| Compound | Symmetry | System | Method | Remark | Result | measured |
|---|---|---|---|---|---|---|
| K₂Pb₂S₃ | C2/m | - | hybrid DFT (HSE06) | - | lowest q = 0 optical phonon frequency ν_opt (minus sign if imaginary) -32.31 cm^-1 | - |
| In₄Al₂AsBi₅ | P3m1 | - | PET-MAD-S 1.6 (machine-learned potential) | - | lowest q = 0 optical phonon frequency ν_opt (minus sign if imaginary) 20.45 cm^-1 | - |
| SrCoF₆ | R3̄m | uniaxial [11̄00] strain of +2.25% | PET-OMat-S (machine-learned potential) | - | lowest q = 0 optical phonon frequency ν_opt (minus sign if imaginary) -59.33 cm^-1 | - |
| Ba₂WO₅ | Pnma | uniaxial [001] strain of +3% | DFT-PBEsol | - | lowest q = 0 optical phonon frequency ν_opt (minus sign if imaginary) 43.31 cm^-1; direction-averaged optical dielectric constant 4.615; polarization-averaged long-wavelength refractive index 2.148 | - |
| CaYPd₄Ga₂ | P6̄m2 | - | MACE-MPA-0 (machine-learned potential) | - | lowest q = 0 optical phonon frequency ν_opt (minus sign if imaginary) 55.73 cm^-1 | - |
| ordered Cd₀.₂₅Hg₀.₂₅Zn₀.₅Se | P3m1 | +4.5% shear deformation between [112̄0] and [11̄00] | DFT (r2SCAN) | - | lowest q = 0 optical phonon frequency ν_opt (minus sign if imaginary) 20.05 cm^-1 | - |
| MgBe₂P₂ | P3̄m1 | - | DFT (r2SCAN) | - | lowest q = 0 optical phonon frequency ν_opt (minus sign if imaginary) 172.4 cm^-1; mean κ_lat (T = 300 K) 13.77 W/mK; κ_lat ⊥ c at 300 K 15.05 W/mK; κ_ph ∥ c at 300 K 11.20 W/mK; isotropic average of the lattice thermal conductivity tensor at 300 K in the absence of isotopic disorder 14.20 W/mK | - |
| TaAlAg₄ | F4̄3m | - | MACE-MPA-0 (machine-learned potential) | - | lowest q = 0 optical phonon frequency ν_opt (minus sign if imaginary) -72.02 cm^-1 | - |
| Ba2Al4Si3As | P-4m2 | - | PET-MAD-S 1.6 (machine-learned potential) | - | lowest q = 0 optical phonon frequency ν_opt (minus sign if imaginary) 65.82 cm^-1 | - |
| Ge₂Bi₂Te₅ | R3m | - | r²SCAN+rVV10 | - | lowest q = 0 optical phonon frequency ν_opt (minus sign if imaginary) 25.33 cm^-1 | - |
| Li₂CsI₃ | P4̄m2 | P = 4 GPa | r²SCAN+D4 | - | lowest q = 0 optical phonon frequency ν_opt (minus sign if imaginary) 36.78 cm^-1; direction-averaged optical dielectric constant 3.476; polarization-averaged long-wavelength refractive index 1.865; optical anisotropy Δn (n_e − n_o) 0.002 | - |
| orthorhombic Cu₃Ge | - | (001) biaxial strain, ε = -1.5% | DFT (r2SCAN) | - | lowest q = 0 optical phonon frequency ν_opt (minus sign if imaginary) 96.33 cm^-1 | - |
| delafossite CuAlO₂ | R3̄m | - | DFT (r2SCAN) | - | lowest q = 0 optical phonon frequency ν_opt (minus sign if imaginary) 155.0 cm^-1; mean κ_lat (T = 300 K) 66.37 W/mK; κ_lat ⊥ c at 300 K 59.29 W/mK; κ_ph ∥ c at 300 K 80.54 W/mK; isotropic average of the lattice thermal conductivity tensor at 300 K in the absence of isotopic disorder 67.39 W/mK | thermal conductivity 3.5 W/(m K) (delafossite, 298 K, bulk material), thermal conductivity 3.5 W/(m K) (delafossite, 298 K) |
| Na₂CsNbO₄ | I4̄2m | (001) biaxial strain, ε = -1% | vdW-DF3-opt2 | - | lowest q = 0 optical phonon frequency ν_opt (minus sign if imaginary) 92.23 cm^-1 | - |
| Mg₃BN₃ | P4/mmm | +3.6% shear deformation between [110] and [001] | DFT-PBEsol | - | lowest q = 0 optical phonon frequency ν_opt (minus sign if imaginary) 147.1 cm^-1; mean κ_lat (T = 300 K) 15.26 W/mK; κ_lat ⊥ c at 300 K 17.39 W/mK; κ_ph ∥ c at 300 K 10.99 W/mK; isotropic average of the lattice thermal conductivity tensor at 300 K in the absence of isotopic disorder 15.71 W/mK | - |
| Cd₄MgZnSe₅Te | Cm | -3% biaxial (001) strain at constant perpendicular cell length | PET-OMat-S (machine-learned potential) | - | lowest q = 0 optical phonon frequency ν_opt (minus sign if imaginary) 28.27 cm^-1 | - |
| Mg₂ScPd₃ | P4/mmm | - | hybrid DFT (HSE06) | - | lowest q = 0 optical phonon frequency ν_opt (minus sign if imaginary) 87.93 cm^-1 | - |
| BaPtH₄ | Immm | - | DFT-PBEsol | - | lowest q = 0 optical phonon frequency ν_opt (minus sign if imaginary) 85.39 cm^-1 | - |
| Ga₄Al₃PAs₆ | R3m | uniaxial [0001] strain of -1.5% | DFT (r2SCAN) | - | lowest q = 0 optical phonon frequency ν_opt (minus sign if imaginary) 39.04 cm^-1 | - |
| ZrIrAuAl | F4̄3m | - | HSE12s | - | lowest q = 0 optical phonon frequency ν_opt (minus sign if imaginary) -32.09 cm^-1 | - |
| NaCaP | P4/nmm | - | DFT-PBEsol | - | lowest q = 0 optical phonon frequency ν_opt (minus sign if imaginary) -55.77 cm^-1; direction-averaged optical dielectric constant 6.382; polarization-averaged long-wavelength refractive index 2.526 | - |
| C15 YbCo₂ | - | - | SOGGA | doubtful | lowest q = 0 optical phonon frequency ν_opt (minus sign if imaginary) 113.0 cm^-1 | - |
| SnZnSe₂ | R3m | P = 4 GPa | PET-OMat-S+D3(BJ) (machine-learned potential) | - | lowest q = 0 optical phonon frequency ν_opt (minus sign if imaginary) 37.47 cm^-1 | - |
| BaAl₂O₄ | P6₃22 | - | rigid-ion Morse (force field) | - | lowest q = 0 optical phonon frequency ν_opt (minus sign if imaginary) 52.95 cm^-1 | - |